Computed values

We ran DFT-PBEsol on Be solute atom in the [001]-tilt Σ5 (210) symmetric grain boundary of bcc Mo (one solute atom per 0.89 nm²) (remark: the same calculation in r2SCAN missed its lab check) and found that its segregation energy from a substitutional site in bulk Mo (negative if bound) (most stable site) is -1.44 eV.